Calculations on a Zr atom (in C4H12N2Zr; bonded to 2 N, and to 3 O of the surface) of the adsorbed product of the step O-H* + O-Zr(NMe2)3* → (O)2Zr(NMe2)2* + HNMe2 (earlier: Zr(NMe2)4 binds at O-H and loses NMe2 as HNMe2) on (0001) face of hexagonal-phase La2O3 after hydroxylation, with OH at an areal density of 10.0 nm⁻² (surface coverage 0.83 nm⁻²) with PBEsol ΔSCF on r2SCAN+rVV10 geometries (remark: its lab check passed, but had no case like this; one of several forms of this termination; the surface is metastable, as it has a lower form; its calibration, in a metal, may not carry over; the product may have lower forms; a little less sure, as it converged slowly; less sure for a transition metal in a compound) yield a core-level Zr 3d5/2 binding energy (from the vacuum level of the adsorbate-free surface, calibrated to one measured line) of 183.43 eV.
Calculations on SiH2Br2 adsorbed on the (010) surface of ScSi with mixed Sc/Si termination (lattice parameters c < a < b) with rev-vdW-DF2 (remark: this method missed its lab check; an adsorbate has partly split; some starts fell apart, so it may be short-lived) yield an adsorption energy (negative if bound) of -3.16 eV and a formation energy (against HBr(g), SiH4(g) and H2(g)) of -4.68 eV.
Calculations on the Mg_Si-B_Si complex in 4H-SiC [P63mc] (lowest formation energy configuration for each q) with DD-r2SCAN (remark: not checked against measurements) yield a lowest principal value of the elastic dipole (positive if it expands the crystal) (charge -2, Fermi level at the valence band top) of -2.0 eV, a middle principal value of the elastic dipole (positive if it expands the crystal) (charge -2, Fermi level at the valence band top) of 0.5 eV and a highest principal value of the elastic dipole (positive if it expands the crystal) (charge -2, Fermi level at the valence band top) of 8.5 eV.
With r2SCAN+rVV10, we obtain for polar orthorhombic (Pca21) Hf0.5Zr0.5O2 with Sr on 3.12% of the cation sites and compensating vacancies on 1.56% of the O sites ((111) film under +1% biaxial strain, one quasirandom Zr16Hf15SrO63 supercell, lowest of the unconstrained polarization-reversal paths found, 32 f.u. reversed) (remark: not checked against measurements) a switching barrier of 35.8 meV per formula unit.
Calculations on the reaction Hf(CH3O)(MeCp)2(CH3)(NH3)* → Hf(CH3O)(MeCp)2(CH3)(NH2)* + H* on Hf/N-terminated HfN(100) with r2SCAN+rVV10//rev-vdW-DF2 (remark: this method puts whole depositions too far uphill) yield a reaction energy (each species adsorbed separately) of -0.28 eV.
With PBE0-D3(BJ)/SMD//B3LYP-D4, we obtain for In–N bond cleavage in In(NH2)2(NH3)-NHIn(NH2)2(NH3) (a cluster model of InN) by HCl in aqueous solution (route starting with metal binding of the new group, in 1 M pre-associated etchant with 3 extra explicit solvent waters) (remark: this method missed its lab check; the change with temperature is unreliable; the metal has fewer neighbors than in many solids, so may react far more easily than its film; the metal may hold too few waters; ωB97M-V's barriers on metals are below measured ones; forms with a further bridge, which can be much lower, were left out) a log10 of the Eyring rate per bond in s⁻¹ (80 °C, 1 mol/L of preassociated etchant) of 2.7.
Calculations on the homogeneous gas-phase protolytic reaction between Hf(OH)2Cl2 and H2O producing Hf(OH)3Cl and HCl with ωB97M-V//ωB97X-D3(BJ) yield a Eckart tunneling factor at the highest transition state (100 °C) of 1, a Eckart tunneling factor at the highest transition state (200 °C) of 1, a Eckart tunneling factor at the highest transition state (300 °C) of 1 and a Eckart tunneling factor at the highest transition state (400 °C) of 1.
Calculations on the band of the symmetric Mo-O stretch of O bonded to Mo and W (one mode per cell) at the reacting site after the step MoO2Cl2 → MoO2Cl* + Cl* on bare (001) surface of monoclinic WO3 (cell area 1.1 nm²) with GGA-PBEsol (remark: not checked against measurements; the product may have lower forms; rough, from few k-points) yield an infrared intensity (per cell, summed over both in-plane directions) of 49 km/mol.
With RPBE on r2SCAN+rVV10 geometries, we obtain for a short-circuited Mo(110)/Hf0.5Zr0.5O2(001)/Mo(110) capacitor with a polar Pca2_1 film (8 cation planes thick, ordered alloy, bcc Mo strained to fit the film, abrupt single-domain model, polarization counted from cubic fluorite, with Hf in place of all the outermost cations at its top interface, polarized away from the top interface) (remark: not checked against measurements) an out-of-plane electric field in the film (negative if it opposes the polarization) of 0.5 MV/cm.
With HSE, we obtain for a Si vacancy near the interface of SiO2 on relaxed Si0.25Ge0.75(001) (0.2 Å into the amorphous SiO2 from interface 1, at a site bonded to 2 O + 2 Si) (remark: one site in one model; the defect moves or rebonds away from this site) a net spin moment (charge state -1) of 1 μB, a shortest distance across the vacancy, O-Si (charge state -1) of 1.61 Å and a largest Hirshfeld spin of one atom, on Si (charge state -1) of 0.53 μB.
With r²SCAN, we obtain for interstitial O next to interstitial O in HfO2 [Pca21] (charge 0, at a 3-fold site of O, C1 symmetry, local vibrational mode: the highest of 2, mainly a stretch of O-O) a share of the mode's kinetic energy (on an O 1.46 Å from the defect's O) of 0.56 and a share of the mode's kinetic energy (on one of the defect's two O) of 0.41.
Calculations on Os_In in bixbyite In2O3 [Ia-3] (6-fold O-coordinated In site, mean distance 2.18 Å, total magnetic moment 3 μB for q = +2 and 2 μB for q = +1) with HSE (remark: such values missed their lab check) yield a relaxation energy (charge +2, from the geometry of charge +1) of 0.77 eV, a Huang Rhys factor (charge +2, from the geometry of charge +1) of 15, an effective phonon energy (charge +2, along the +2/+1 configuration coordinate) of 44 meV, a relaxation energy (charge +1, from the geometry of charge +2) of 0.73 eV, a Huang Rhys factor (charge +1, from the geometry of charge +2) of 15 and an effective phonon energy (charge +1, along the +2/+1 configuration coordinate) of 43 meV.